4H-SiC, P interstitial, 4H polytype, charge +1
functional: HSE06 (partly with r²SCAN force constants) + T-matrix
remark: not checked against measurements; the defect's scattering is probably a little low; a weak resonance can come from the cell's size; from a small supercell, whose images affect the defect strongly
ν_res for phonon scattering: 4.9 THz